Simulation summary

Compound, Case, Functional, Remark, Correlation energy U [eV]
interstitial oxygen in amorphous InGaZnO₄ quenched at 270 K/ps, "at a site where it rests at charge 0 as a peroxide ion, with O bonded to Ga at 1.84 Å, Zn at 2.01 Å, and O bonded to In at 2.13 Å", r²SCAN, "a learned potential made the glass; not checked against measurements, and a related check on crystals missed; a single hole may be bound too weakly; one site in one model; a lower form of another sort isn't counted", -0.41